Calculated properties

NbMo [Cmmm] (+3% biaxial strain in the (100) plane) was studied in GGA-PBE, where its min. optical phonon freq. at Γ (imag. as negative) equals 177.2 cm⁻¹.
Ca3Ag3PBi2 [P-6, No. 174] was studied in GGA-PBEsol, where its density ρ equals 7.096 g/cm3, its mean nearest-neighbour distance equals 2.826 Å, its lattice constant a equals 7.379 Å, its c equals 4.431 Å and its Bi-site bond length averaged over the 9 nearest neighbours equals 3.062 Å.
ordered In0.25Ga0.25Al0.5P [Cm, No. 8] was studied in SCAN, where its calculated minimum direct band gap equals 2.113 eV.
γ-germanium nitride [Fd-3m, No. 227] (biaxially strained by +2% in the (111) plane, cell otherwise fixed) was studied in HSE06@PBE, where its calculated minimum direct band gap equals 3.037 eV.
ordered Sn0.25Ge0.625Si0.125 [R3m, No. 160] (-2% equibiaxial strain in (0001)) was studied in MACE-MPA-0 (machine-learned potential), where its strain energy equals 6.720 meV atom⁻¹ and its average in-plane stress (tensile positive) equals -2.136 GPa.
24R-silicon carbide was studied in GGA-PBEsol, where its CBM effective mass equals 0.45 m_e. When SiC (α, P63mc) is measured, the electron mass is 0.6 m_e (averaged effective mass).
Er2MnC4 [Ibam, No. 72] was studied in GGA-PBE, where its cell volume per atom equals 12.7 Å3/atom.
Within GGA-PBE, a freestanding sheet of GeSc2Se2Te2 is found to have a mean nearest-neighbour distance of 2.732 Å, a thickness excluding van der Waals radii of 11.28 Å, a lattice constant a of 3.994 Å and a Sc-site bond length averaged over the 6 nearest neighbours of 2.840 Å.
strontium aluminum tantalate [P4/mmm, No. 123] (+1.5% equibiaxial strain in (110)) was studied in GGA-PBEsol (remark: doubtful), where its CBM effective mass equals 0.40 m_e.
Within PBE+D3(BJ), SnPbCd2Zn4Te8 [Pm] (+2.4% biaxial strain in the (010) plane) is found to have a calculated energy gap of 0.92 eV.
Mg5ZnSe6 [R3, No. 146] was studied in GGA-PBE, where its lattice constant a equals 7.313 Å, its c equals 20.50 Å, its density ρ equals 3.468 g/cm3 and its mean nearest-neighbour distance equals 2.547 Å.
Ge3Sb4 [P63/m] was studied in GGA-PBE, where its cell volume per atom equals 34.5 Å3/atom.
hafnium indium carbide MAX phase [P6_3/mmc, No. 194] (-1.2% uniaxial deformation along [1-100]) was studied in GGA-PBE, where its average strain perpendicular to the loading direction equals 0.238 %.
A15 Mo3Pt [Pm-3n, No. 223] was studied in GGA-PBEsol, where its near-Fermi-level density of states (DOS, window half-width ≈ 0.2 eV) equals 1.064 states/eV per atom.
Within revTPSS, Hf3Nb2WN6 [Cmmm] is found to have a near-Fermi-level density of states (DOS, window half-width ≈ 0.4 eV) of 0.437 states/eV per atom.
Within LDA, SnHf3O8 [P3m1, No. 156] (+1.6% equibiaxial strain in (0001)) is found to have a cell volume per atom of 29.3 Å3/atom.
ordered Hf0.75Zr0.25O2 [P-4m2, No. 115] (at 12 GPa) was studied in RPBE, where its calculated minimum direct band gap equals 4.431 eV.
Within GGA-PBEsol, HT-clinoenstatite magnesium metasilicate (+2% [010] uniaxial strain, lateral dimensions fixed) is found to have a CBM effective mass of 0.42 m_e.
Within r²SCAN, HfTa [I4_1/amd, No. 141] (remark: doubtful: it includes the strain energy of another functional's geometry) is found to have an energy relative to the ordered Cmmm structure of 0.996 meV atom⁻¹.
Within LDA, hexagonal vanadium disilicide (-1.5% equibiaxial strain in (10-10)) is found to have a near-Fermi-level density of states (DOS, window half-width ≈ 0.2 eV) of 0.553 states/eV per atom, a strain energy of 8.859 meV atom⁻¹ and an average in-plane stress (tensile positive) of -8.023 GPa.
ordered In0.5Al0.5P [P-4m2, No. 115] was studied in PBEsol+D3(BJ), where its calculated energy gap equals 1.45 eV. Experiment gives In0.5Al0.5P (alloy, F-43m) a smallest direct gap of 2.61 eV (film, 6e+17 carriers per cm³, p-type cladding layer in laser structure, photoreflectance).
rhombohedral iron(III) fluoride was studied in GGA-PBEsol (remark: doubtful), where its directionally averaged hole effective mass (harmonic mean) equals 1.320 m_e.
Within MACE-MPA-0+D3(BJ) (machine-learned potential), Y2ScInN4 [P2/m] is found to have a cell volume per atom of 13.1 Å3/atom.
ReAl [P4/mmm, No. 123] (at the lattice parameters of MnAl) was studied in GGA-PBE, where its near-Fermi-level density of states (DOS, window half-width ≈ 0.2 eV) equals 1.006 states/eV per atom, its mean carrier speed at the Fermi energy equals 6.063 10⁵ m/s, its C11 equals 288.9 GPa, its C12 equals 376.6 GPa, its C13 equals 374.1 GPa and its C44 equals 181.1 GPa.
Within PET-OMAD-S+D3(BJ) (machine-learned potential), SnSSe [Cm, No. 8] (-1.2% equibiaxial strain in (100)) is found to have a cell volume per atom of 22.1 Å3/atom.
SnSi3C4 [P3m1] (+1% biaxial strain in the (0001) plane) was studied in HSE06@PBE, where its calculated minimum direct band gap equals 3.589 eV.
Within mBJ, SnPtS4 [P2/m, No. 10] is found to have a directionally averaged hole effective mass (harmonic mean) of 0.591 m_e.
TiNbN2 [P-6m2, No. 187] (+2% uniaxial deformation along [0001]) was studied in optB88-vdW, where its near-Fermi-level density of states (DOS, window half-width ≈ 0.2 eV) equals 0.460 states/eV per atom, its mean carrier speed at the Fermi energy equals 3.447 10⁵ m/s, its strain energy equals 7.073 meV atom⁻¹ and its uniaxial tensile stress (negative in compression) equals 11.23 GPa.
Within GGA-PBE, PbGe [I-4m2, No. 119] is found to have a cell volume per atom of 26.2 Å3/atom.
Within r²SCAN, barium titanate [I4/m, No. 87] (-1% equibiaxial strain in (001)) is found to have a directionally averaged hole effective mass (harmonic mean) of 2.151 m_e, a strain energy of 1.327 meV atom⁻¹ and an average in-plane stress (tensile positive) of -1.188 GPa.
Within GGA-PBEsol, AgSn4 [P-6m2] is found to have an E_form of 0.01 eV/atom.
Within GGA-PBE, ordered Sn0.5Ge0.5 [P6_3mc, No. 186] (-2.4% uniaxial deformation along [0001]) is found to have a near-Fermi-level density of states (DOS, window half-width ≈ 0.2 eV) of 0.039 states/eV per atom.